Simulation summary

At the r²SCAN level, Ba$_2$La$_2$NiAs$_4$ (P2$_1$/m) shows a volume per atom of 29.9 Å³ per atom. At the r²SCAN level, MnBe$_3$ (P4/mmm) shows a bulk elastic modulus of 123 GPa. According to r²SCAN, VMnC (Pmn2$_1$) has a volume per atom of 10.3 Å³ per atom. At the r²SCAN level, the Ta$_7$Re$_3$Au (0 0 1) surface (I4mm) shows an E$_{surf}$ of 2.04 J m-2. At the PBEsol+DMFT at 600 K with a fixed double counting, paramagnetic level, Ca2YFe4Cu2Ge6 (I4/mmm) (double counting: fixed, bands: pbesol, kelvin: 600) shows a band gap of the paramagnetic state from DMFT of 0.0 eV, a DMFT mass enhancement of 3.35, a DMFT Sommerfeld coefficient per mole of formula units of 146.2 mJ/(mol K²), a largest long-lived local moment along one axis in paramagnetic DMFT of 1.65 μ_B and a largest unscreened (instantaneous) local moment along one axis within DMFT of 2.26 μ_B. At the r²SCAN level, GaTaO2 (Pmma) shows a volume per atom of 14.9 Å³ per atom. According to HSE, Ba$_2$La$_4$Al$_3$Ti$_2$WO$_{18}$ (P$\bar{3}$) has a volume per atom of 11.8 Å³ per atom. At the r²SCAN level, YNbF$_6$ (P312) shows a theoretical bandgap of 1.54 eV.